Within r²SCAN, cubic Ti₃Bi intermetallic in Pm-3n is found to have a mean Ti spin magnetic moment including the spin polarization it induces of 0.88 μB.
monoclinic CoO₅S in C2/c was studied in r2SCAN+U, where its mean Co spin magnetic moment including the spin polarization it induces equals 2.8 μB.
monoclinic silver palladium chromium oxide (Ag₂PdCr₂O₆) in C2/m was studied in r2SCAN+U, where its mean Cr spin magnetic moment including the spin polarization it induces equals 3 μB.
monoclinic platinum gold fluoride (PtAuF₆) in C2/c was studied in r²SCAN, where its mean Au spin magnetic moment including the spin polarization it induces equals 1 μB.
Within r²SCAN, perovskite NiNdO₃ in Pnma is found to have a mean Ni spin magnetic moment including the spin polarization it induces of 1 μB.
monoclinic calcium magnesium ruthenium oxide (Ca₂MgRuO₆) in C2/m was studied in r²SCAN, where its mean Ru spin magnetic moment including the spin polarization it induces equals 1.98 μB.
orthorhombic titanium vanadium antimonide (TiVSb) in Pmmn was studied in r²SCAN (remark: With all its spins parallel, the crystal lies 78 meV per spin above this order in r2SCAN, which is far less than in the model. So its spins don't follow the model, and none of these values can be relied on), where its mean V spin magnetic moment including the spin polarization it induces equals 1.2 μB.
orthorhombic FeTaO₄ (iron(III) tantalate) in Pnc2 was studied in r²SCAN, where its mean Fe spin magnetic moment including the spin polarization it induces equals 4.86 μB.
Within r2SCAN+U, pyrochlore V₂Dy₂O₇ is found to have a mean V spin magnetic moment including the spin polarization it induces of 1 μB.
trigonal lanthanum yttrium iridium oxide (LaYIrO₆) in P-31c was studied in r²SCAN, where its mean Ir spin magnetic moment including the spin polarization it induces equals 3 μB.
monoclinic zinc manganese chloride (ZnMn₂Cl₆) in C2/c was studied in r2SCAN+U+rVV10, where its mean Mn spin magnetic moment including the spin polarization it induces equals 5 μB.
Within r²SCAN, cubic barium holmium ruthenium oxide (Ba₂HoRuO₆) in Fm-3m is found to have a mean Ru spin magnetic moment including the spin polarization it induces of 2.89 μB.